{"compound": "monoclinic ordered In0.5Ga0.5P0.5As0.5", "space_group": "Cm, #8", "system": "+0.75% uniaxial strain along [010]", "method": "DFT-PBEsol", "maximum first-shell P–neighbour separation r_max [Å]": 2.555, "mean transverse strain ε_trans [%]": -0.190}
{"compound": "cubic AsBaCaLaO6", "space_group": "F-43m, #216", "method": "DFT (r2SCAN)", "electron band mass [m_0]": 0.46}
{"compound": "ordered PtS0.5Te0.5", "system": "two-dimensional structure, -1% uniaxial strain along a shortest lattice vector", "method": "DFT (r2SCAN)", "remark": "doubtful", "electron work function [eV]": 4.70}
{"compound": "Ba3ZnP2S", "space_group": "P4/mmm", "method": "MACE-MPA-0 (machine-learned potential)", "formation energy from the elements [eV atom⁻¹]": -1.21}
{"compound": "rhombohedral MnO", "space_group": "R-3m, #166", "system": "-1% biaxial strain in the (0001) plane", "method": "DFT-PBE", "a-axis length [Å]": 3.153, "c lattice constant [Å]": 7.534, "volumetric mass density [g/cm3]": 5.449, "average distance from each atom to its closest neighbor [Å]": 2.211, "shortest center-to-vertex distance in the Mn coordination polyhedron [Å]": 2.211, "maximum first-shell Mn–neighbour separation r_max [Å]": 2.211, "measured": "unstrained MnO (NaCl type, rhombohedrally distorted, R-3m): a = 4.45 Å; unstrained MnO (manganosite, Fm-3m): density 5.44 g/cm³"}
{"compound": "GaAlBN3", "space_group": "P3m1", "system": "at 12 GPa", "method": "DFT-PBEsol", "calculated electronic band gap [eV]": 2.75}
{"compound": "Sc3AlN4", "space_group": "I4/mmm", "system": "+1% biaxial strain in the (001) plane", "method": "DFT (r2SCAN)", "volume per atom [A^3/atom]": 10.9}
{"compound": "monoclinic ordered In0.5Ga0.25Al0.25N", "space_group": "Cm, #8", "method": "DFT-PBEsol", "average N-site bond length (4 nearest neighbors) [Å]": 2.043}
{"compound": "trigonal Al4GaInSb6", "space_group": "P3m1, #156", "method": "r2SCAN+D3(BJ)", "remark": "doubtful: it includes the strain energy of another functional's geometry", "formation energy from the elements [eV atom⁻¹]": -0.21}
{"compound": "Ti2Cl3I3", "space_group": "Pm", "system": "+0.75% uniaxial strain along [010]", "method": "vdW-DF-cx", "net spin moment [Bohr magnetons per atom]": 0.00}
{"compound": "Hf6AlSiC4", "space_group": "P-6m2", "method": "r2SCAN+rVV10", "near-Fermi-level density of states (DOS, window half-width ≈ 0.4 eV) [states/eV per atom]": 0.243}
{"compound": "NaLaRu2O6", "space_group": "Amm2", "system": "+2% biaxial strain in the (001) plane", "method": "DFT-PBE", "a-axis length [Å]": 7.553, "lattice constant b [Å]": 3.296, "c lattice constant [Å]": 9.798, "volumetric mass density [g/cm3]": 6.263, "average distance from each atom to its closest neighbor [Å]": 2.102, "shortest center-to-vertex distance in the O coordination polyhedron [Å]": 1.884}